Compound  System  Functional  Remark  Result
MoF6(ads) → MoF5(ads) + F(ads) on Mo(110) at a F precoverage of 7.1 nm⁻²  A = 1.12 nm²  harmonic transition-state theory on r2SCAN+rVV10//rev-vdW-DF2  the same calculation in rev-vdW-DF2 missed its lab check on clean surfaces' barriers; the layer rearranges into a higher form than its reference, and a lower one may exist; no saddle, as the path falls straight to the products; further bonds break past the saddle  log10 of the reaction probability per collision from the gas (300 °C, if the layer doesn't block it) 0.0
BH3* → BH2* + H* on Ru(0001) already carrying 11.8 × 10¹⁴ F adatoms/cm²  A = 1.02 nm²  harmonic transition-state theory on RPBE//rev-vdW-DF2  the barrier may be too high, as the path starts above the reactants' lowest state; any barrier to entering the layer is left out  log10 of the reaction probability per collision from the gas (300 °C, if the layer doesn't block it) -11.2
the reaction MoCl5* → MoCl4* + Cl* on Si-terminated tetragonal MoSi2(112) precovered with 16.9 Si per nm²  1.24 nm² cell  harmonic transition-state theory on RPBE//rev-vdW-DF2  the layer has a lower arrangement that the search missed; the surface itself rearranges; counts from the reactant's rearranged layer; the top may be too high, as its layer is in a higher form than the reactant's; may be too fast, as any rise to the separated fragments isn't counted  log10 of the reaction probability per collision from the gas (300 °C) 0.0
reaction Rh(cod)(Cp)* → Rh(cod)* + (Cp)* on Rh(111) precovered with 10.2 H per nm²  1.57 nm² cell, cod: 1,5-cyclooctadiene  harmonic transition-state theory on rev-vdW-DF2  this method missed its lab check on clean surfaces' barriers; any barrier to entering the layer is left out; the saddle is mainly another motion than the bond's breaking; may be too fast, as any rise to the separated fragments isn't counted  log10 of the reaction probability per collision from the gas (300 °C, if the layer doesn't block it) -0.2